DFT results

1. hydroxylated m-ZrO₂(1̄11) slab carrying 4.5 bridging OH per nm², reaction OH* + aniline → NHPh* + H2O, 10 Pa gas pressure, 1.33 nm² cell: transition-state theory on r2SCAN+rVV10 (remark: this method missed its lab check on sticking probabilities; includes a rearrangement of the surface) Arrhenius activation energy at 250 °C, relative to the adsorbed state 0.32 eV, log10 of the prefactor of the reaction from the adsorbed state in s⁻¹ at 250 °C 12.4, log10 of the first-order rate constant for reaction of the adsorbed species, in s⁻¹, at 250 °C 9.4
2. gas-phase dissociation 4-CF3C6H4NH2 → C7H6F2N (SMILES Nc1ccc([C](F)F)cc1) + F, parent molecule: 4-(trifluoromethyl)aniline: ωB97M-V//ωB97X-D3(BJ) (remark: not checked against measurements) bond dissociation energy at 0 K 5.15 eV